First-principles data

Formula & Symmetry & System & Functional & Remark & Result \\
\hline
Cu1 Pt7 & #225 & - & r²SCAN + SOC & not checked against measurements & squared intraband plasma frequency in energy units, ħ²ω_p² 39.0 eV² \\
Ga1 In1 O4 Zn1 & #160 & Zn-site La, using elemental reference phases for the atomic chemical potentials & rev-vdW-DF2 with HSE06 band edges & not checked against measurements & midgap formation energy -4.21 eV; lowest-formation-energy charge state at midgap 1 e \\
NiAl & Pm-3m & Nb on Al's site at the antiphase boundary on (112), with a shift of 1/2[11-1] & PBEsol on r²SCAN geometries & not checked against measurements & segregation energy at the site closest to the fault plane (negative = bound) -0.447 eV \\
an SnS-type monolayer of SnSe & - & at +2% strain along the armchair axis with the other axis held, relaxed from a polar start & r2SCAN & not checked against measurements & 2D stress in the armchair direction (tensile positive) 0.27 N/m; normal component of the 2D stress tensor along zigzag (tension-positive convention) 0.33 N/m \\